DFT results

C2 Ge1 Sn1 Ti4 (No. 187) by BEEF-vdW -> density of electronic states g(E) within roughly 0.4 eV on either side of the Fermi level 0.469 states/eV per atom
Hf3 In3 Rh2 (No. 157) by SCAN+rVV10 -> density of electronic states g(E) within roughly 0.4 eV on either side of the Fermi level 0.406 states/eV per atom
NbTi3Si3Ge (Pm) by r2SCAN+D3(BJ) -> density of electronic states g(E) within roughly 0.4 eV on either side of the Fermi level 0.534 states/eV per atom
Mn1 Pd5 Si1 (No. 123) by r2SCAN -> density of electronic states g(E) within roughly 0.4 eV on either side of the Fermi level 0.384 states/eV per atom, spin polarisation in the vicinity of the Fermi level 6.65 %, highest spin magnetic moment among all atomic sites 4.271 μB
Ca1 Li5 Sn1 Zn5 (No. 8) by r2SCAN -> density of electronic states g(E) within roughly 0.4 eV on either side of the Fermi level 0.339 states/eV per atom, Hill-averaged shear modulus GH 16.13 GPa, isotropic Young's modulus in the Voigt–Reuss–Hill (VRH) scheme 41.75 GPa, maximum zone-centre vibrational frequency of the computational cell 388.9 1/cm, Poisson's ratio (Voigt–Reuss–Hill average) 0.294, longitudinal sound velocity vl (polycrystalline) 3.669 km s⁻¹
Au4 In1 Zn3 (No. 123), neutral Zn on the Au site (Zn_Au), 32-atom host supercell by r2SCAN -> density of electronic states g(E) within roughly 0.4 eV on either side of the Fermi level 0.231 states/eV per atom
LuCo3B2 (P6/mmm), Sc substituting for Lu, 1 in 6 by HSE06 -> density of electronic states g(E) within roughly 0.4 eV on either side of the Fermi level 0.246 states/eV per atom
Ni1 Pd1 Rh1 Zr1 (No. 47), substitutional Au impurity at the Rh site (Au_Rh), substituted fraction x = 1/8 by r2SCAN -> density of electronic states g(E) within roughly 0.4 eV on either side of the Fermi level 0.579 states/eV per atom, spin polarisation in the vicinity of the Fermi level -27.07 %, highest spin magnetic moment among all atomic sites 0.264 μB
Nb2CSb (R-3m) by PBEsol -> density of electronic states g(E) within roughly 0.4 eV on either side of the Fermi level 0.657 states/eV per atom
Co9Se8 (I4/mmm), neutral Se vacancy (5-fold site), 34-atom cell by r2SCAN -> density of electronic states g(E) within roughly 0.4 eV on either side of the Fermi level 0.507 states/eV per atom, spin polarisation in the vicinity of the Fermi level -1.87 %, net μ_spin per cell 11.31 μB, highest spin magnetic moment among all atomic sites 1.505 μB
Ir1 Nb1 Ta1 Ti1 (No. 216), neutral Ti monovacancy (V_Ti), 32-atom host supercell by r2SCAN+SOC -> density of electronic states g(E) within roughly 0.4 eV on either side of the Fermi level 0.776 states/eV per atom
Al2 Sc9 Zr1 (No. 123), substitutional Si impurity at the Al site (Si_Al), substituted fraction x = 1/4 by HSE06 -> density of electronic states g(E) within roughly 0.4 eV on either side of the Fermi level 0.970 states/eV per atom
Al13 Co1 Nb12 (No. 8), near pair by r2SCAN -> density of electronic states g(E) within roughly 0.4 eV on either side of the Fermi level 0.555 states/eV per atom
Al1 Au4 Ga3 Sr2 (No. 21) by r2SCAN+SOC -> density of electronic states g(E) within roughly 0.4 eV on either side of the Fermi level 0.415 states/eV per atom
Ba1 Fe2 O6 Sr1 (No. 123), neutral Sr monovacancy (V_Sr), 40-atom host supercell by AM05 -> density of electronic states g(E) within roughly 0.4 eV on either side of the Fermi level 0.354 states/eV per atom, spin polarisation in the vicinity of the Fermi level -19.61 %, net μ_spin per cell 29.42 μB, highest spin magnetic moment among all atomic sites 2.900 μB
Ag1 Pt8 (No. 139) by HSE03 -> density of electronic states g(E) within roughly 0.4 eV on either side of the Fermi level 0.864 states/eV per atom
In5Sn3 (P4/mmm), Pb substituting for Sn (site 1 of 2), 8.33% Pb by vdW-DF (remark: doubtful) -> density of electronic states g(E) within roughly 0.4 eV on either side of the Fermi level 0.465 states/eV per atom
Ge3 Sn2 (No. 15) by PBEsol -> density of electronic states g(E) within roughly 0.4 eV on either side of the Fermi level 0.117 states/eV per atom
Ga2 Si1 V5 (No. 140) by LDA -> density of electronic states g(E) within roughly 0.4 eV on either side of the Fermi level 0.640 states/eV per atom
Hf3 N8 Sc5 (No. 166), substitutional Cl impurity at the N site (Cl_N) (next to 2 Hf and 4 Sc), substituted fraction x = 1/16 by r2SCAN+D3(BJ)-ATM -> density of electronic states g(E) within roughly 0.4 eV on either side of the Fermi level 0.235 states/eV per atom
Ag1 La4 Zn3 (No. 123), substitutional Sc impurity at the La site (Sc_La) (next to 4 Ag, 6 La and 4 Zn), substituted fraction x = 1/16 by HSE03 -> density of electronic states g(E) within roughly 0.4 eV on either side of the Fermi level 0.852 states/eV per atom
Mo5 Ta3 (No. 229) by HSE06 -> density of electronic states g(E) within roughly 0.4 eV on either side of the Fermi level 0.480 states/eV per atom
Bi1 Mg2 N1 (No. 166), neutral Bi interstitial (Biᵢ), 28-atom host supercell by r2SCAN -> density of electronic states g(E) within roughly 0.4 eV on either side of the Fermi level 0.105 states/eV per atom
Hf1 N2 Zr1 (No. 187), substitutional C impurity at the N site (C_N), with 5.56% carbon by optB88-vdW -> density of electronic states g(E) within roughly 0.4 eV on either side of the Fermi level 0.255 states/eV per atom